Calculated properties

Compound; Space group; Theory; Result
HfZrO4; No. 166; PBEsol; "density 8.638 g/cm³; mean distance to the nearest neighbour 2.176 Å; lattice constant a 3.567 Å; lattice constant c 17.47 Å; mean distance from the Zr site to its 8 nearest neighbours 2.191 Å"
Pb2ZrSnO6; No. 160; LDA; "density 8.655 g/cm³; mean distance to the nearest neighbour 2.104 Å; lattice constant a 5.775 Å; lattice constant c 14.35 Å"
PbTi2SnS6; P4/mmm; PBEsol; "density 4.936 g/cm³; mean distance to the nearest neighbour 2.537 Å; lattice constant a 4.691 Å; lattice constant c 9.389 Å; mean distance from the S site to its 2 nearest neighbours 2.346 Å"
MnPtNi6; P4/mmm; PBEsol; "density 11.13 g/cm³; mean distance to the nearest neighbour 2.486 Å; lattice constant a 3.553 Å; lattice constant c 7.118 Å; mean distance from the Pt site to its 12 nearest neighbours 2.540 Å"
KScCd2F8; No. 8; PBE; "density 3.310 g/cm³; mean distance to the nearest neighbour 2.100 Å; lattice constant a 17.34 Å; lattice constant b 4.122 Å; lattice constant c 6.549 Å; β of the conventional cell 98.95 °"
PbGe; No. 216; PBE; "density 7.006 g/cm³; mean distance to the nearest neighbour 2.782 Å; lattice constant a 6.426 Å; mean distance from the Pb site to its 4 nearest neighbours 2.782 Å"
Mn2Rh3Ni3; No. 115; PBE; "density 9.852 g/cm³; mean distance to the nearest neighbour 2.578 Å; lattice constant a 3.682 Å; lattice constant c 7.393 Å; mean distance from the Rh site to its 12 nearest neighbours 2.616 Å"
Ge4C; No. 12; PBEsol; "density 5.567 g/cm³; mean distance to the nearest neighbour 2.106 Å; lattice constant a 12.37 Å; lattice constant b 3.693 Å; lattice constant c 9.055 Å; β of the conventional cell 119.2 °"